RuNiAgAl$_2$ (110) surface in No. 107, 8.4 Å film
functional: DFT (PBEsol)
mean distance to the nearest neighbour: 2.478 Å
distance between the film's outermost nuclei: 6.453 Å
shortest distance between two atoms: 2.315 Å